Q: What does RPBE//r2SCAN+rVV10 give for the etch step Cl(g) → Cl (on its neighbour Si), with the surface's Ge-Si parted (the first reaction of Cl• near the Ge-Si dimer bond of (*Si)2(*SiCl)GeCl) on Cl-terminated Si0.5Ge0.5(100)-(2×1) surface with one Cl per dimer atom (at a site where one Si atom starts bonded to Cl at 2.04, Ge at 2.38, Ge at 2.39, Ge at 2.46 Å, 1.22 nm² cell) (remark: not checked against measurements; one random arrangement of the alloy; without the halogen atom's spin-orbit coupling)?
A: The adsorption energy before reaction (negative if bound) is -0.08 eV.